PBEsol+D3 predicts that InGa2As3 in P6_3mc has a V/N of 24.6 Å^3/atom.